Computed values

At the r²SCAN+SOC level, Au₃Cu (I4/mmm) (remark: doubtful: it includes the strain energy of another functional's geometry) shows an energy of formation of -0.03 eV per atom. In experiments on Au3Cu (phase not stated), the formation enthalpy is -16.1 kJ/mol, or -0.0417 eV/atom (298 K).
According to PBEsol+D3(BJ), a (11-20) film of BeZnS2 (about 7 Å thick ({110} on the underlying cubic axes)) has a theoretical band gap of 3.03 eV.
At the r²SCAN+D3(BJ) level, neutral Zr on the Te site in a sheet of ZrTeS₄ (36-atom cell, μ_i = μ_i(pure element)) shows a defect formation energy of -5.64 eV.
At the GGA-PBEsol level, SrNiGe₂ (Cmcm) shows a volume of 19.3 Å³ per atom.
According to HISS+SOC, a 2D sheet of Ag₂TeI₆ (P3̄1m) (N = 2 layers) has a theoretical smallest direct gap of 2.049 eV.
According to WC, the (10-10) surface of Mg3Y3CuGe2 (P-62m) (18.6 Å film) has a density of states within about 0.2 eV of the Fermi level of 0.402 states/eV per atom.
At the GGA-PBEsol level, a neutral vacancy on the Ta sublattice (14-fold site) in Ta₈Ir (I4/mmm) (27-atom supercell, Ta-rich conditions) shows a defect formation energy of 3.74 eV.
At the mBJ level, magnesium carbodiimide (I4̄2d) (remark: doubtful) shows a hole mass (harmonic mean over directions) of 4.553 m_e.
According to HSE06, the (101̄1) surface plane of V₂Pd₂C (R3̄m) (9.8 Å thick film) has a work function of 4.23 eV.
According to GW (G0W0@PBEsol), the (010) surface plane of ordered Cd₀.₅Zn₀.₅S (Pmc2₁) (13.8 Å thick film) has a theoretical smallest direct gap of 3.032 eV.
At the r²SCAN level, Hf2CrSi2 (P4/mbm) shows a density of states within about 0.2 eV of the Fermi level of 0.443 states/eV per atom.
At the r²SCAN level, La3Pd (Cmcm) shows a lattice constant a of 3.961 Å, a lattice constant b of 12.42 Å and a lattice constant c of 10.24 Å.
At the r²SCAN level, the (112̄0) surface plane of Cs₂Rb₂HgBi₂ (R3̄m) (12.7 Å thick film) shows a surface energy of 0.20 J/m².
At the GGA-PBEsol level, a thin film exposing the (101̄0) face of CaAg₂In (thickness: approx. 8 Å, indexing: ordered cell) shows a density of states within about 0.2 eV of the Fermi level of 0.587 states/eV per atom.
At the HSE06 level, the (100) surface plane of Sr₃Al₂SnGe (Imm2) (10.8 Å thick film) shows a work function of 3.54 eV.
At the r²SCAN+D3(BJ)-ATM level, an Ir-for-Cd substitution in Sr2PbO4-type dicadmium stannate (1 in every 8 substituted) shows a substitution energy of 4.16 eV.
According to r²SCAN, the (010) surface plane of FrRbCu₂Te₂ (Cm) (6.5 Å thick film) has an electron affinity of 2.07 eV.
At the GGA-PBEsol level, MgCd₅Y₃Ag₃ (Imm2) shows a density of states within about 0.4 eV of the Fermi level of 0.426 states/eV per atom, a shear modulus (Hill average) of 26.11 GPa, a Young's modulus (Hill average) of 70.06 GPa, a highest zone-centre vibration of the computed cell of 239.7 cm⁻¹, an energy of mixing from Mg2YAg and Cd2YAg in the F-43m structure of 3.682 meV/atom and a Poisson's ratio (Hill average) of 0.342.
At the r²SCAN level, Pb₂CdSeTe₂ (Imm2) (remark: doubtful: the gap is so narrow that the bands may be crossed or inverted) shows a theoretical band gap of 0.02 eV.
According to LDA, Cu substituting for Ge (site 2 of 3) in Ge3Sb2Se3Te3 (Cm) (1 in 9) has a density of states within about 0.4 eV of the Fermi level of 0.251 states/eV per atom.
At the PBEsol+DMFT level, As substituting for P in ZrFe4P2 (P42/mnm) (1 in 8) shows a largest lasting moment of a d shell in the paramagnet of 0.632 μB and a largest instantaneous moment of a d shell of 1.842 μB.
At the r²SCAN level, Ni8P (I4/mmm) (remark: doubtful) shows a shear modulus (Hill average) of 85.01 GPa, a Young's modulus (Hill average) of 225.8 GPa, an elastic constant C11 of 372.3 GPa, an elastic constant C12 of 106.2 GPa, an elastic constant C13 of 180.1 GPa and an elastic constant C33 of 291.9 GPa.
At the r²SCAN level, Co substituting for Ni in Li2NiO6I (R3) (1 in 4) shows a lattice constant a of 5.019 Å, a lattice constant c of 13.23 Å, a mean distance from the doped site to its 6 nearest neighbours of 1.969 Å and a change in volume per atom of 1.610 %.
According to MACE-MPA-0 (machine-learned potential), CoCu3 (C2/m) has a lowest optical phonon at the zone centre (negative if imaginary) of 107.4 cm⁻¹.
According to HSE06, the (112̄0) surface plane of ordered Ga₀.₅Al₀.₅P (R3̄m) (7.7 Å thick film) has a surface energy of 0.95 J/m².
According to r²SCAN, the (010) surface of AgGaO2 (Pna21) (10.6 Å film) has a surface energy of 1.20 J/m².
According to GGA-PBEsol, FeGe₃ (P1̄) has a bulk modulus of 112 GPa.
According to r²SCAN, the (110) surface plane of Ir₃Co₄Pt (P4mm) (7.5 Å thick film) has a work function of 5.10 eV.
At the GGA-PBEsol level, Li₂AlPt₃Pd₆ (C2/m) shows a volume of 14.1 Å³ per atom.
According to r²SCAN+SOC, Pt substituting for Au in ZrAu (P4/mmm) (1 in 16) (remark: doubtful: it includes the strain energy of another functional's geometry) has a substitution energy of -0.75 eV.
At the r²SCAN level, RuRh₂Ga₃ (P4/mmm) shows a volume of 13.5 Å³ per atom.
At the HSE06 level, the (110) surface plane of ordered Ga₀.₅Al₀.₅Sb (I4̄2d) (4.3 Å thick film) shows a mean distance to the nearest neighbour of 2.610 Å, a distance between the film's outermost nuclei of 2.752 Å and a shortest distance between two atoms of 2.605 Å.